Computed values

When rhombohedral InS2Sb [R3m, rhombohedral] (+1.5% biaxial strain parallel to (0001), zero out-of-plane strain) is calculated with HSE, the computed bandgap energy is 0.93 eV.
When monoclinic CoRh2Se4 [C2/m, monoclinic] is calculated with HSE, the computed bandgap energy is 0.00 eV.
When Pb3SeTe2 [P-3m1] is calculated with r²SCAN, the computed bandgap energy is 0.94 eV.
We ran r²SCAN-L on orthorhombic C2Ge2TaTi3 [Pmm2, orthorhombic] and found that its computed bandgap energy is 0.00 eV.
When cubic BeHg3S4 [P-43m, cubic] is calculated with HSE, the computed bandgap energy is 1.37 eV.
When trigonal Li7Pt2 [P-31m, trigonal] is calculated with HSE, the computed bandgap energy is 0.00 eV.
We ran OFR2 on orthorhombic strontium molybdate(IV) [Imma, orthorhombic] (sheared by +6.75% between the [100] and [001] axes) and found that its computed bandgap energy is 0.00 eV.
We ran WC on AgNi [P4/mmm] and found that its computed bandgap energy is 0.00 eV.